{"formula": "Sn3Ge2Si7", "sg": "P3m1", "case": "ε_biax = +1% in the (11-20) plane", "xc": "HISS+SOC", "theoretical band gap [eV]": 0.82}
{"formula": "Ru2Cd2RbKCl12", "sg": "C2", "xc": "r2SCAN", "theoretical band gap [eV]": 0.00}
{"formula": "Co2Ag2Ir3", "sg": "Cm", "xc": "HISS", "theoretical band gap [eV]": 0.00}
{"formula": "KAlTe2", "sg": "P42/m", "case": "-1.5% biaxial strain in the (001) plane", "xc": "HSE06", "theoretical band gap [eV]": 2.67}
{"formula": "Cd5MgS6", "sg": "C222", "xc": "HSE06", "theoretical band gap [eV]": 2.54}
{"formula": "MnPd2Ni", "sg": "P4/mmm", "xc": "r²SCAN+rVV10", "remark": "not the ground state", "theoretical band gap [eV]": 0.00}
{"formula": "Be2Cd3Se4Te", "sg": "R3m", "case": "under uniaxial strain of +1% in the [0001] direction", "xc": "HSE06", "theoretical band gap [eV]": 0.81}
{"formula": "Ir2SrP2", "sg": "I4/mmm", "case": "under uniaxial strain of +1.5% in the [110] direction", "xc": "HSE06", "theoretical band gap [eV]": 0.00}
{"formula": "MnLaSiN", "sg": "P4/nmm", "case": "under uniaxial strain of -1.2% in the [001] direction", "xc": "HSE06", "theoretical band gap [eV]": 0.00}
{"formula": "Zn3Cd2Se3Te2", "sg": "R3m", "xc": "TM", "theoretical band gap [eV]": 0.16}
{"formula": "Sn2NiPd", "sg": "P21/m", "case": "P = 6 GPa", "xc": "LDA", "theoretical band gap [eV]": 0.00}
{"formula": "SnNi2Co2Ge", "sg": "Pmc21", "xc": "PBEsol+DMFT", "theoretical band gap [eV]": 0.00}
{"formula": "Ru3MoGe4", "sg": "R3", "xc": "LDA", "theoretical band gap [eV]": 0.00}
{"formula": "WGa12", "sg": "Im-3", "xc": "PBEsol", "theoretical band gap [eV]": 0.00}
{"formula": "AgNCO", "sg": "P21/m", "case": "P = 4.5 GPa", "xc": "PBEsol+D3(BJ)", "theoretical band gap [eV]": 2.93}
{"formula": "Pt4Pd", "sg": "C2/m", "case": "P = 8 GPa", "xc": "vdW-DF-cx", "theoretical band gap [eV]": 0.00}